Computed values

W replacing Si at the Σ11 (113)[1-10] STGB in fluorite-structure NiSi2, 1 solute atom per 0.72 nm²
functional: DFT (r2SCAN)
remark: not checked against measurements
segregation energy from its most stable form, off the lattice sites beside an empty Si site, in bulk NiSi2 (negative if bound) (most stable site): -0.75 eV